Compound	Case	Functional	Remark	Co-adsorption energy of both molecules before reaction (negative if bound) [eV]	Reaction energy (from the separated reactants to the separated products) [eV]	Reaction energy (from the separated reactants to the adsorbed products, before desorption) [eV]	Desorption energy of both gaseous products [eV]
α-cristobalite SiO2(101) surface with 4.9 single silanols/nm²	etch step (*O)SiF3 + HF(g) + H2O(g) → *OH + H2O(g) + SiF4(g) (HF breaking the last Si-O back bond, with H2O as the proton's relay), supercell cross-section 1.63 nm²	r2SCAN+rVV10	not checked against measurements	-1.39	0.01	-1.17	1.18